[DFT-r2SCAN] palmierite-type Sr3V2O8: compression modulus = 91 GPa